Simulation summary

Within r2SCAN, Ga<sub>2</sub>CaBaSi<sub>2</sub> (space group P6<sub>3</sub>/mmc) is found to have an Im ε<sub>inter</sub> at ħω = 0.5 eV of 14, an Im ε<sub>inter</sub> at ħω = 0.75 eV of 17, an Im ε<sub>inter</sub> at ħω = 1 eV of 7.3, an Im ε<sub>inter</sub> at ħω = 1.25 eV of 6.4, an Im ε<sub>inter</sub> at ħω = 1.5 eV of 5.3 and an Im ε<sub>inter</sub> at ħω = 2 eV of 11.

ZnPtLa<sub>2</sub> (space group P2<sub>1</sub>/m) was studied in r2SCAN, where its Im ε<sub>inter</sub> at ħω = 3 eV equals 7.0 and its Im ε<sub>inter</sub> at ħω = 5 eV equals 6.4.

SrIrAs (space group P213) was studied in r2SCAN, where its Im ε<sub>inter</sub> at ħω = 0.5 eV equals 20, its Im ε<sub>inter</sub> at ħω = 0.75 eV equals 21, its Im ε<sub>inter</sub> at ħω = 1 eV equals 26, its Im ε<sub>inter</sub> at ħω = 1.25 eV equals 25, its Im ε<sub>inter</sub> at ħω = 1.5 eV equals 15 and its Im ε<sub>inter</sub> at ħω = 2 eV equals 15.

Within r2SCAN, In<sub>2</sub>Ag<sub>3</sub>Sr (space group P6<sub>3</sub>/mmc) is found to have an Im ε<sub>inter</sub> at ħω = 3 eV of 9.4 and an Im ε<sub>inter</sub> at ħω = 5 eV of 3.9.

Within r2SCAN, PtPdSb (space group Pnma) is found to have an Im ε<sub>inter</sub> at ħω = 3 eV of 12 and an Im ε<sub>inter</sub> at ħω = 5 eV of 7.8.

Mg<sub>5</sub>Ca<sub>2</sub>As<sub>3</sub>N<sub>2</sub> (space group I4/mmm) was studied in r2SCAN, where its Im ε<sub>inter</sub> at ħω = 3 eV equals 3.0 and its Im ε<sub>inter</sub> at ħω = 5 eV equals 9.5.

Al<sub>2</sub>CuFe (space group Fm-3m) was studied in r2SCAN, where its Im ε<sub>inter</sub> at ħω = 0.5 eV equals 33, its Im ε<sub>inter</sub> at ħω = 0.75 eV equals 30, its Im ε<sub>inter</sub> at ħω = 1 eV equals 28, its Im ε<sub>inter</sub> at ħω = 1.25 eV equals 28, its Im ε<sub>inter</sub> at ħω = 1.5 eV equals 30 and its Im ε<sub>inter</sub> at ħω = 2 eV equals 26.

Pd12CuBi3 (space group P4/mmm) was studied in r2SCAN, where its Im ε<sub>inter</sub> at ħω = 0.5 eV equals 61, its Im ε<sub>inter</sub> at ħω = 0.75 eV equals 65, its Im ε<sub>inter</sub> at ħω = 1 eV equals 56, its Im ε<sub>inter</sub> at ħω = 1.25 eV equals 53, its Im ε<sub>inter</sub> at ħω = 1.5 eV equals 39 and its Im ε<sub>inter</sub> at ħω = 2 eV equals 34.

Within r2SCAN, Mo<sub>6</sub>RbSe<sub>7</sub> (space group R-3) is found to have an Im ε<sub>inter</sub> at ħω = 0.5 eV of 11, an Im ε<sub>inter</sub> at ħω = 0.75 eV of 11, an Im ε<sub>inter</sub> at ħω = 1 eV of 6.9, an Im ε<sub>inter</sub> at ħω = 1.25 eV of 4.1, an Im ε<sub>inter</sub> at ħω = 1.5 eV of 3.7 and an Im ε<sub>inter</sub> at ħω = 2 eV of 8.8.

Within r2SCAN, Sn<sub>3</sub>PdRu<sub>2</sub>Sc<sub>3</sub> (space group P-62m) is found to have an Im ε<sub>inter</sub> at ħω = 0.5 eV of 44, an Im ε<sub>inter</sub> at ħω = 0.75 eV of 13, an Im ε<sub>inter</sub> at ħω = 1 eV of 17, an Im ε<sub>inter</sub> at ħω = 1.25 eV of 27, an Im ε<sub>inter</sub> at ħω = 1.5 eV of 21 and an Im ε<sub>inter</sub> at ħω = 2 eV of 17.

Within r2SCAN, IrCeRa<sub>2</sub>O<sub>6</sub> (space group Fm-3m) is found to have an Im ε<sub>inter</sub> at ħω = 3 eV of 0.74 and an Im ε<sub>inter</sub> at ħω = 5 eV of 2.1.

Co<sub>2</sub>CaAsP (space group I4mm) was studied in r2SCAN, where its Im ε<sub>inter</sub> at ħω = 0.5 eV equals 29, its Im ε<sub>inter</sub> at ħω = 0.75 eV equals 20, its Im ε<sub>inter</sub> at ħω = 1 eV equals 17, its Im ε<sub>inter</sub> at ħω = 1.25 eV equals 19, its Im ε<sub>inter</sub> at ħω = 1.5 eV equals 16 and its Im ε<sub>inter</sub> at ħω = 2 eV equals 15.

Ga<sub>3</sub>Pd<sub>4</sub>MgY<sub>2</sub> (space group P-4m2) was studied in r2SCAN, where its Im ε<sub>inter</sub> at ħω = 3 eV equals 8.0 and its Im ε<sub>inter</sub> at ħω = 5 eV equals 5.5.

Within r2SCAN, Al<sub>3</sub>Pd<sub>2</sub>Ba (space group Cmcm) is found to have an Im ε<sub>inter</sub> at ħω = 3 eV of 11 and an Im ε<sub>inter</sub> at ħω = 5 eV of 5.8.

Within r2SCAN, Pd<sub>4</sub>ScSr<sub>2</sub>Sb<sub>3</sub> (space group P-4m2) is found to have an Im ε<sub>inter</sub> at ħω = 0.5 eV of 38, an Im ε<sub>inter</sub> at ħω = 0.75 eV of 27, an Im ε<sub>inter</sub> at ħω = 1 eV of 26, an Im ε<sub>inter</sub> at ħω = 1.25 eV of 17, an Im ε<sub>inter</sub> at ħω = 1.5 eV of 15 and an Im ε<sub>inter</sub> at ħω = 2 eV of 10.

Rh<sub>4</sub>MgSr<sub>2</sub>P<sub>3</sub> (space group P-4m2) was studied in r2SCAN, where its Im ε<sub>inter</sub> at ħω = 0.5 eV equals 44, its Im ε<sub>inter</sub> at ħω = 0.75 eV equals 39, its Im ε<sub>inter</sub> at ħω = 1 eV equals 38, its Im ε<sub>inter</sub> at ħω = 1.25 eV equals 26, its Im ε<sub>inter</sub> at ħω = 1.5 eV equals 17 and its Im ε<sub>inter</sub> at ħω = 2 eV equals 15.

Within r2SCAN, NiZr<sub>3</sub>O (space group Cmcm) is found to have an Im ε<sub>inter</sub> at ħω = 0.5 eV of 52, an Im ε<sub>inter</sub> at ħω = 0.75 eV of 36, an Im ε<sub>inter</sub> at ħω = 1 eV of 30, an Im ε<sub>inter</sub> at ħω = 1.25 eV of 26, an Im ε<sub>inter</sub> at ħω = 1.5 eV of 27 and an Im ε<sub>inter</sub> at ħω = 2 eV of 22.

In<sub>2</sub>YSr (space group P4/mmm) was studied in r2SCAN, where its Im ε<sub>inter</sub> at ħω = 0.5 eV equals 15, its Im ε<sub>inter</sub> at ħω = 0.75 eV equals 24, its Im ε<sub>inter</sub> at ħω = 1 eV equals 21, its Im ε<sub>inter</sub> at ħω = 1.25 eV equals 20, its Im ε<sub>inter</sub> at ħω = 1.5 eV equals 22 and its Im ε<sub>inter</sub> at ħω = 2 eV equals 26.

Pd<sub>7</sub>La<sub>3</sub>Si<sub>4</sub> (space group C2/m) was studied in r2SCAN, where its Im ε<sub>inter</sub> at ħω = 3 eV equals 12 and its Im ε<sub>inter</sub> at ħω = 5 eV equals 7.2.

PdTi<sub>6</sub>Sb<sub>2</sub> (space group P-62m) was studied in r2SCAN, where its Im ε<sub>inter</sub> at ħω = 3 eV equals 18 and its Im ε<sub>inter</sub> at ħω = 5 eV equals 9.5.

Within r2SCAN, FeRuRhGe (space group F-43m) is found to have an Im ε<sub>inter</sub> at ħω = 0.5 eV of 8.5, an Im ε<sub>inter</sub> at ħω = 0.75 eV of 12, an Im ε<sub>inter</sub> at ħω = 1 eV of 16, an Im ε<sub>inter</sub> at ħω = 1.25 eV of 15, an Im ε<sub>inter</sub> at ħω = 1.5 eV of 19 and an Im ε<sub>inter</sub> at ħω = 2 eV of 28.

Within r2SCAN, ScNiRu2C (space group P4/mmm) is found to have an Im ε<sub>inter</sub> at ħω = 0.5 eV of 22, an Im ε<sub>inter</sub> at ħω = 0.75 eV of 18, an Im ε<sub>inter</sub> at ħω = 1 eV of 25, an Im ε<sub>inter</sub> at ħω = 1.25 eV of 30, an Im ε<sub>inter</sub> at ħω = 1.5 eV of 29 and an Im ε<sub>inter</sub> at ħω = 2 eV of 21.

Hf<sub>2</sub>C (space group P-3m1) was studied in r2SCAN, where its Im ε<sub>inter</sub> at ħω = 3 eV equals 11 and its Im ε<sub>inter</sub> at ħω = 5 eV equals 7.0.

Within r2SCAN, PtPd<sub>8</sub>Sb<sub>2</sub> (space group Immm) is found to have an Im ε<sub>inter</sub> at ħω = 3 eV of 11 and an Im ε<sub>inter</sub> at ħω = 5 eV of 5.2.

Within r2SCAN, PbPd<sub>2</sub>Ho<sub>2</sub> (space group P4/mbm) is found to have an Im ε<sub>inter</sub> at ħω = 3 eV of 15 and an Im ε<sub>inter</sub> at ħω = 5 eV of 6.6.

FeGaAl (space group I4mm) was studied in r2SCAN, where its Im ε<sub>inter</sub> at ħω = 3 eV equals 25 and its Im ε<sub>inter</sub> at ħω = 5 eV equals 16.

Within r2SCAN, Au<sub>5</sub>Sr<sub>3</sub> (space group Cmcm) is found to have an Im ε<sub>inter</sub> at ħω = 0.5 eV of 55, an Im ε<sub>inter</sub> at ħω = 0.75 eV of 47, an Im ε<sub>inter</sub> at ħω = 1 eV of 25, an Im ε<sub>inter</sub> at ħω = 1.25 eV of 19, an Im ε<sub>inter</sub> at ħω = 1.5 eV of 14 and an Im ε<sub>inter</sub> at ħω = 2 eV of 11.

Pd<sub>2</sub>Sc<sub>2</sub>Ge (space group C2/c) was studied in r2SCAN, where its Im ε<sub>inter</sub> at ħω = 3 eV equals 12 and its Im ε<sub>inter</sub> at ħω = 5 eV equals 9.5.

Within r2SCAN, Zn<sub>3</sub>ZrY (space group Cmcm) is found to have an Im ε<sub>inter</sub> at ħω = 0.5 eV of 66, an Im ε<sub>inter</sub> at ħω = 0.75 eV of 51, an Im ε<sub>inter</sub> at ħω = 1 eV of 30, an Im ε<sub>inter</sub> at ħω = 1.25 eV of 22, an Im ε<sub>inter</sub> at ħω = 1.5 eV of 16 and an Im ε<sub>inter</sub> at ħω = 2 eV of 11.

Within r2SCAN, Y3Mg3Ir2Al (space group P-62m) is found to have an Im ε<sub>inter</sub> at ħω = 3 eV of 13 and an Im ε<sub>inter</sub> at ħω = 5 eV of 4.7.

Zn<sub>4</sub>MgSc (space group P6/mmm) was studied in r2SCAN, where its Im ε<sub>inter</sub> at ħω = 3 eV equals 17 and its Im ε<sub>inter</sub> at ħω = 5 eV equals 5.8.

Within r2SCAN, Ta<sub>2</sub>ScMgN<sub>4</sub> (space group P2/m) is found to have an Im ε<sub>inter</sub> at ħω = 0.5 eV of 17, an Im ε<sub>inter</sub> at ħω = 0.75 eV of 14, an Im ε<sub>inter</sub> at ħω = 1 eV of 7.9, an Im ε<sub>inter</sub> at ħω = 1.25 eV of 4.0, an Im ε<sub>inter</sub> at ħω = 1.5 eV of 2.7 and an Im ε<sub>inter</sub> at ħω = 2 eV of 4.5.